Computed values

initially bare GaN(10-10), after adsorbing 9.1 HBr per nm², 0.99 nm² cell; r²SCAN+rVV10 (remark: a rebuilt layer, which a real surface needn't reach; from a provisional projection); back-bond strength as mean ICOHP before modification, Ga–N bonds that stay intact at surface Ga bonding to 1 added Br -6.36 eV; mean ICOHP per intact Ga–N back bond in the modified surface, surface Ga carrying 1 added Br -5.64 eV
zinc-blende ZnS (space group F-43m), vacancy on the S sublattice, net spin 0 μB at charge 0 and 1 μB at charge -1; DD-r²SCAN (remark: such values missed their lab check); Franck-Condon photoionization energy for electron release from charge -1 1.51 eV; E_em for hole capture at q = -1 (vertical, if radiative) 2.43 eV
fluorinated α-phase Al2O3(0001) with 15.3 F per square nanometre, ligand transfer F* + Al(CH3)3 → CH3* + AlF(CH3)2, which hands CH3 to a top Al atom (originally bonded to 3 O and 3 F; already with 2 CH3 in place of as many F), 1.37 nm² cell; RPBE//r²SCAN+rVV10 (remark: not checked against measurements; a surface atom is also pulled from its site; other bonds change too); energy of the separated products relative to the separated reactants 0.00 eV; reaction energy from the separated reactants to the adsorbed products, before desorption 0.37 eV; product desorption energy -0.37 eV
SiHI2 adsorbed on Ru/Si-terminated CsCl-type RuSi(110) precovered with 2.1 tmm per nm², 0.97 nm² cell, tmm: trimethylenemethane; optB88-vdW//rev-vdW-DF2 (remark: the same calculation in rev-vdW-DF2 missed its lab check on clean surfaces); ΔE_f (vs. HI(g), SiH4(g), H2(g)) -3.45 eV; change in adsorption energy relative to the clean surface (positive = weaker binding) 0.00 eV
dissociation of adsorbed HCOOH into adsorbed HCOO and H on F-precovered Mo(321) (10.8 F atoms per nm²), 1.11 nm² cell; rev-vdW-DF2 (remark: not checked against measurements); reaction energy E_rxn, non-interacting separate adsorbates -0.56 eV
Si-doped AlSb (F-43m, 6.25% of Sb sites substituted, 1.1×10²¹ cm⁻³), periodic array of neutral dopants, at the undoped r2SCAN+rVV10 lattice, no spin-orbit coupling; LAK on r²SCAN geometries (remark: not checked against measurements); root-mean-square matrix element for hole scattering by dopants, multiplied by the cell volume, at wavevector transfer 0.72 Å⁻¹ and 0.22 eV from the band edge 29 eV Å³
N on O's site with added H near the interface of amorphous Al2O3 on ZnO(11-20), 2.3 Å into the ZnO from interface 1; HISS (remark: one site in one model; the passivant doesn't stay bonded at the defect; an unsure charge correction; the same calculation in HSE06 missed its lab check); Fermi level position above the ZnO VBM where the stable charge state changes between +4 and +3 0.73 eV
bare Ru(0001), band of the antisymmetric deformation of CH3 bonded to three Ru (6 modes per cell) at the reacting site after the step AlMe2* → AlMe* + Me* (earlier: AlMe3 monomer dissociates at its bond to Me), 1.0 nm² cell; GGA-PBEsol (remark: such values missed their lab check in r2SCAN+rVV10; one Me had left the Al atom beforehand, which the equation doesn't show; the product may have lower forms); ω_harm (intensity-weighted mean) 1223 1/cm
monoclinic gallium oxide, substitutional Mo impurity at the Ga site, charge +1, spin 1, on the Ga site with 6 O at a mean 2.00 Å, about C1 symmetry, nucleus: Ga with 6 O at 1.92 to 2.13 Å, 3.16 Å from the atom with the most spin; PBEsol on HSE06 geometries (remark: the isotropic part lacks core polarization); Fermi contact term for ⁶⁹Ga 83.9 MHz; b(⁶⁹Ga) (axial hf term, A∥ = a + 2b) 1.38 MHz
oxygen vacancy near the HfO2/GaN(0001) interface, 0.8 Å into the amorphous HfO2 from interface 1, the Ga face, (0001), of GaN against HfO2; r²SCAN (remark: one site in one model; a metastable level in HSE06; includes a wider rearrangement of the stack; the same calculation in HSE06 missed its lab check); Fermi level position above the GaN VBM where the stable charge state changes between +1 and 0 1.48 eV
reaction Ir(EtCp)(chd)* → Ir(EtCp)* + chd* on Ir(211) precovered with 7.7 NH per nm², 1.82 nm² cell, chd: 1,3-cyclohexadiene; RPBE//rev-vdW-DF2 (remark: an adsorbate's ring lies on the surface, and has nearly left its metal; the barrier may be too high, as the path starts above the reactants' lowest state; the reactant is unbound in this method, so this means little); barrier height from the adsorbed reactant to the transition state 1.03 eV
an adatom of Au on free-standing monolayer WSe2 (2H) under 2% biaxial tension; HSE06 (remark: a charge is only barely stable; such values missed their lab check); (0/−) acceptor level above the valence band 1.75 eV; (0/−) acceptor level below the conduction band 0.04 eV; (0/-1) charge transition level relative to the vacuum level -3.81 eV
gas-phase dissociation SiF3(iPr-amd)⁺ → SiF3⁺ + iPr-amd, iPr-amd: N,N'-diisopropylacetamidinato; ωB97M-V//ωB97X-D3(BJ) (remark: not checked against measurements); E_diss at 0 K 5.64 eV
otherwise hydrogen-covered silicon (001)-(2×1) surface with SB steps in the nonrebonded configuration, reaction GaCl3(g) → GaCl2* + Cl* (dissociative adsorption) at two neighbouring atoms of a step's edge (bare Si and bare Si), 4.73 nm² cell; HSE06-D3(BJ)//r²SCAN+rVV10 (remark: r2SCAN+rVV10 missed its lab check on barriers; a barrierless path may exist; a higher saddle may lie on the way; a spin crossing wasn't calculated; the saddle covers only a later part of the step; the saddle covers only part of the step); activation energy of the reverse reaction 0.46 eV
MgO (space group Fm-3m), Os on Mg's site, net spin 3 μB at charge +3 and 2 μB at charge +2; DD-r²SCAN (remark: such values missed their lab check); lattice relaxation energy in charge state +3, starting from the relaxed structure of charge state +2 1.20 eV; electron–phonon coupling strength (Huang–Rhys factor) in charge state +3, from the geometry of charge state +2 15; effective phonon frequency ħΩ for charge state +3 in the +3/+2 configuration coordinate diagram 78 meV; lattice relaxation energy in charge state +2, starting from the relaxed structure of charge state +3 1.21 eV; electron–phonon coupling strength (Huang–Rhys factor) in charge state +2, from the geometry of charge state +3 15; effective phonon frequency ħΩ for charge state +2 in the +3/+2 configuration coordinate diagram 75 meV
Ti2CN (space group I41/amd), substitutional Mn impurity at the C site, an ordered alloy; PBEsol on r²SCAN geometries (remark: not checked against measurements); dissolution energy of Mn with bulk Mn and diamond as reference states 5.50 eV
2H-WSe2 (P63/mmc) with Te on 2.08% of the Se sites (6.7×10²⁰ cm⁻³), bulk layered crystal, periodic array of neutral dopants, at the undoped r2SCAN+rVV10 lattice, no spin-orbit coupling; HSE06 on r²SCAN+rVV10 geometries (remark: not checked against measurements); VBM shift upon doping, with host-core alignment 0.003 eV; Bloch character retained by the valence band edge 100 %; atom-projected weight of Te at the valence band edge E_V 0.7 %; conduction-band shift ΔE_c relative to the undoped crystal, aligned at the host cores -0.016 eV; retained spectral weight at the conduction band minimum (CBM) 99 %; Te contribution to the conduction band minimum 1.5 %
a stack of WSe2, MoSe2 and WSe2 (bottom to top) in AbA BaB AbA stacking, sites lettered from the bottom, anions in capitals, strained to a common lattice; optB86b-vdW (remark: not checked against measurements; sensitive to the choice of valence shells); per-interface interlayer cohesive energy 25.38 meV/Å²
the aqueous cleavage of the Si-H bond of Si(OH)3-H by HF2⁻ with NH4⁺, 3 further explicit waters, etchant at 1 mol/L, its parts already together, associative path; ωB97M-V/SMD//B3LYP-D4 (remark: this method missed its lab check); gas-phase electronic contribution to ΔG‡ at 25 °C -21.3 kJ/mol; implicit-solvent correction to the activation free energy at 25 °C 22.9 kJ/mol; contribution of the zero-point energy change to the free energy of activation at 25 °C 5.8 kJ/mol; thermal enthalpy part of the Gibbs energy barrier at 25 °C -2.9 kJ/mol; contribution of the entropy of activation to ΔG‡ at 25 °C (−TΔS‡) 56.5 kJ/mol
a-In-Ga-O (cation ratio In:Ga = 1:1), O atom (of those within 4 Å) whose 1s level changes most at an O vacancy holding two H (charge 0); r²SCAN (remark: such values missed their lab check; a learned potential made the glass; some sites include a lasting rearrangement of the glass); mean magnitude of the ¹⁷O quadrupolar coupling constant C_Q over 8 sites 3.79 MHz; ¹⁷O C_Q magnitude (min of 8 sites) 1.87 MHz; maximum magnitude of the ¹⁷O quadrupolar coupling constant C_Q over 8 sites 5.96 MHz; standard deviation (1σ) of the magnitude of the ¹⁷O quadrupolar coupling constant C_Q over 8 sites 1.27 MHz
aluminum nitride (space group P63mc), ordered alloy with Si substituting for 1 of 8 N atoms, wurtzite structure, neutral Al8N7Si cell of symmetry P3m1; r²SCAN (remark: good to about 1 Å³); volume change per Si atom relative to the pure host 18.8 Å3
gas-phase oxidative addition Rh(C2H4)Cp + HF → RhH(C2H4)CpF; transition-state theory with Eckart tunneling on ωB97M-V//ωB97X-D3(BJ) (remark: this method missed its lab check on rates; may be far slower at low pressure); log10 rate constant (cm3 molecule-1 s-1, 100 °C, high-P limit) -16.4; log10 rate constant (cm3 molecule-1 s-1, 200 °C, high-P limit) -15.8; log10 rate constant (cm3 molecule-1 s-1, 300 °C, high-P limit) -15.3; log10 rate constant (cm3 molecule-1 s-1, 400 °C, high-P limit) -14.9
the gas-phase ion-pair formation e⁻ + Nb(O)HEt2 → Nb(O)HEt⁻ (rearranged) + C2H5⁺ + e⁻; B2GP-PLYP-D3(BJ)//ωB97X-D3(BJ) (remark: not checked against measurements); thermodynamic threshold (T = 0 K) 10.04 eV
the reaction H2O* → OH* + H* on Rh(111) precovered with 3.0 PF3 per nm², 1.01 nm² cell; RPBE//rev-vdW-DF2; barrier height from the adsorbed reactant to the transition state 1.16 eV; reverse activation barrier from the separately adsorbed products 0.85 eV; transition-state energy relative to the gas-phase reactant 1.06 eV; ΔE_a,app (covered − clean), with gas-phase reference states 0.13 eV
layer of N adatoms on Ni/Si-terminated NiSi(010), axes b < a < c, 5.2 N atoms/nm²; r²SCAN+rVV10 on rescaled rev-vdW-DF2 geometries (remark: the same calculation in rev-vdW-DF2 missed its lab check on pure metals); mean E_ads per N from NH3(g) with release of 3/2 H2(g), negative for exothermic adsorption -0.25 eV
gaseous Zr(vinyl)(NMe2)3⁻, doublet, anion of: tris(dimethylamido)(vinyl)zirconium; ωB97X-D3(BJ) (remark: the ion is at best metastable); r(Zr-C) (center to ligand) 2.143 angstrom; minimum center–ligand bond length r(Zr–N) 2.108 angstrom; longest Zr(center)–N(ligand) distance 2.117 angstrom; θ_min(C–Zr–N) 108 deg; largest C–Zr–N bond angle 117 deg; narrowest N–Zr–N angle 107 deg
Si vacancy near the interface of nitrided SiO2 on Si0.75Ge0.25(110) strained to Si, 8.5 Å into the Si0.75Ge0.25 from interface 1, at a site bonded to 3 Ge + 1 Si; HSE06 (remark: one site in one model; this method missed its lab check); defect transition level above the valence band of Si0.75Ge0.25 for charge -1 → -2, without lattice relaxation after the transition 0.96 eV; reorganisation energy released in charge state -2 after vertical charge transition from -1 0.15 eV; defect transition level above the valence band of Si0.75Ge0.25 for charge -2 → -1, without lattice relaxation after the transition 0.58 eV; reorganisation energy released in charge state -1 after vertical charge transition from -2 0.22 eV; mass-weighted structural difference between the equilibrium geometries in charge states -1 and -2 5.4 amu^½ Å
amorphous oxide with a metal composition of In:Ga:Zn = 1:2:1, In atom (bonded to 5 O; to 6 O without the defect; 2.84 Å from the defect) at an O vacancy holding one H (charge +1; as H on metal; the missing O was bonded to 1 In and 2 Ga; nearest metals Ga at 1.6 Å, Ga at 2.8 Å, In at 2.8 Å, In at 2.9 Å and Zn at 3.2 Å); LAK on r²SCAN geometries (remark: such values missed their lab check, which had only other elements; a learned potential made the glass); ¹¹⁵In quadrupolar coupling constant C_Q 317 MHz
HBr adsorbed on β-Si3N4(0001) with 6.0 Cl and 6.0 NH per nm², coverage 0.67 per nm², intact; rev-vdW-DF2//r²SCAN+rVV10 (remark: not checked against measurements); E_ad (negative values indicate attraction to the surface) -0.15 eV
Si–N bond cleavage in Si(CH2SiH3)(OH)2-NHSiH3 (SiCN cluster model) by HF with HCl in aqueous solution, 3 further explicit waters, etchant at 1 mol/L, its parts already together, associative path; PBE0-D3(BJ)/SMD//B3LYP-D4 (remark: this method missed its lab check; ωB97M-V's Si-N barriers are far below those from measured etch rates); Gibbs free energy of activation ΔG‡ at 25 °C for the greatest climb from the reactants or any previously reached minimum 32.0 kJ/mol; log10 of the per-bond transition state theory rate in s⁻¹ at 25 °C with 1 M preformed etchant complex 7.2
quartz (silica) (space group P3221), Li at an interstitial site paired with a substitutional Zr impurity at the Si site, net spin 0 μB at charge +1 and 1 μB at charge 0; HISS (remark: such values missed their lab check); emission linewidth at 0 K for electron capture by the +1 charge state 0.62 eV; luminescence band width at 0 K for capture of a hole by the defect with charge 0 0.62 eV
monoclinic zirconia, substitutional Ta impurity at the Zr site paired with a substitutional Hf impurity at the Zr site, charge 0, spin 1/2, about C1 symmetry, nucleus: O with 1 Ta at 2.15 Å and 3 Zr at 2.18 to 2.29 Å, 2.15 Å from the atom with the most spin; PBEsol on HSE06 geometries; isotropic ¹⁷O hyperfine constant A_iso 1.99 MHz; ¹⁷O dipolar hyperfine coupling T (A∥ = a_iso + 2T) -3.57 MHz; nuclear quadrupole coupling constant of ¹⁷O -1.13 MHz; Voronoi atomic spin population ρ 0.040 electrons